orthorhombic TlInCuCl₂Br₂ [Cmmm, #65] by GGA-PBEsol (remark: doubtful: the average over energy may be far from the value at the Fermi level itself, and can even change the other way) → density of states within about 0.4 eV of the Fermi level 0.447 states/eV per atom
CaAu5Si2 [Immm], +0.5% uniaxial strain along [010] by HSE → calculated band gap 0.00 eV
rhombohedral Mn₆Co₇ [R3̄m, #166], pressurized to 4 GPa by r²SCAN → density of states within about 0.4 eV of the Fermi level 0.771 states/eV per atom, spin polarisation near the Fermi level -9.47 %, largest spin moment on one atom 3.631 μB
cubic ScPtCuSn [F4̄3m, #216] by r²SCAN+D3(BJ)-ATM → density of states within about 0.2 eV of the Fermi level 0.321 states/eV per atom, mean Fermi velocity 5.422 10⁵ m/s
Hg3CdS4 [Amm2] by PET-OMAD-S (machine-learned potential) → bulk modulus 59 GPa
rhombohedral BiInSe₂Te [R3̄m, #166] by PET-OMat-S+D3(BJ) (machine-learned potential) → bulk modulus 36 GPa
tetragonal V₂B [I4/mcm, #140] by PET-OMAD-S (machine-learned potential) → shear modulus (Hill average) 156.0 GPa, Young's modulus (Hill average) 378.6 GPa, elastic constant C11 421.2 GPa, elastic constant C12 82.14 GPa, elastic constant C13 157.0 GPa, elastic constant C33 347.3 GPa
triclinic C₁₂H₃₆Cl₁₂O₆S₆Tc₃ [P1̄, #2], pressurized to 3 GPa by r²SCAN0 → magnetic moment 0.12 μB/atom
Ba2Ag4InSn3 [P-4m2] by PET-OMAD-S (machine-learned potential) → elastic constant C44 15.65 GPa, Poisson's ratio (Hill average) 0.356, longitudinal speed of sound in a polycrystal 3.204 km/s, transverse speed of sound in a polycrystal 1.516 km/s, elastic Debye temperature 171.9 K
tetragonal W₂AuAl [I4/mmm, #139] by MACE-MPA-0 (machine-learned potential) → lowest optical phonon at the zone centre (negative if imaginary) 72.86 cm⁻¹
Li7VO6 [R3] by r²SCAN → hole mass (harmonic mean over directions) 1.111 m_e
tetragonal Co₃InSn₂ [P4mm, #99] by rev-vdW-DF2 → density of states within about 0.2 eV of the Fermi level 0.917 states/eV per atom, spin polarisation near the Fermi level -42.26 %, largest spin moment on one atom 1.513 μB
tetragonal ZrNbPd₁₂Sb₂ [I4/mmm, #139], -0.8% [100] uniaxial strain by GGA-PBEsol → volume 15.6 Å³/atom
monoclinic Sc₂OIBr [C2/m, #12], same cell size and shape as Y₂OIBr by r²SCAN+D3(BJ) → mean distance to the nearest neighbour 2.385 Å, mean distance from the Sc site to its first shell of neighbours 2.162 Å
orthorhombic MgVO₃ [Cmcm, #63], (010) in-plane biaxial strain of -1% by r²SCAN → longest distance from O to its first shell of neighbours 2.030 Å, strain normal to the (010) plane 0.845 %
trigonal CsLaZnF₆ [P312, #149] by GGA-PBEsol → electron effective mass 0.61 m_e
orthorhombic GaAlBi₂ [Pmm2, #25], (001) in-plane biaxial strain of +1.5% by r²SCAN → lattice constant a 4.577 Å, lattice constant b 4.577 Å, lattice constant c 18.70 Å, density 6.545 g/cm³, mean distance to the nearest neighbour 2.768 Å, shortest distance from Ga to its first shell of neighbours 2.766 Å
monoclinic MoTi₃S₆Se₂ [C2/m, #12] by PET-MAD-S 1.6 (machine-learned potential) → shear modulus (Hill average) 33.24 GPa, Young's modulus (Hill average) 81.65 GPa, Poisson's ratio (Hill average) 0.228, longitudinal speed of sound in a polycrystal 4.776 km/s, transverse speed of sound in a polycrystal 2.834 km/s, elastic Debye temperature 345.8 K
SnPtTe4 [Imma] by r²SCAN (remark: doubtful) → density of states within about 0.4 eV of the Fermi level 0.333 states/eV per atom
trigonal Lu₃Cu₃SeS₅ [P31m, #157] by PET-OMat-S (machine-learned potential) (remark: without LO-TO splitting) → highest zone-center phonon 333 cm-1
tetragonal CrPt [P4/mmm, #123], -3% [001] uniaxial strain by PET-OMat-S (machine-learned potential) → energy relative to the unstrained cell 5.451 meV/atom, uniaxial stress, positive in tension -4.642 GPa
rhombohedral HgZnSSe [R3m, #160], (0001) in-plane biaxial strain of -1.5% by GGA-PBEsol → volume 23.4 Å³/atom
C5BCl2MnO5 [Fdd2] by rVV10 → electron effective mass 2.24 m_e
tetragonal Pd₃Al [I4/mmm, #139] by r²SCAN-L → formation energy -0.57 eV/atom